Calculated properties

Formula  Symmetry  Case  Theory  Result
Pt$_2$AgCu$_3$  Amm2  -  EAM (force field)  bulk modulus 158 GPa
L12 PdNi3  Pm-3m  -  DFT-PBE  volume 12.1 Å³/atom
SrSnP  P4/nmm  (110) surface, 9.2 Å film  DFT-PBEsol  density of states within about 0.2 eV of the Fermi level 0.237 states/eV per atom
Mg$_3$SSe$_2$  P3m1  -  HSE06@PBE  calculated band gap 3.50 eV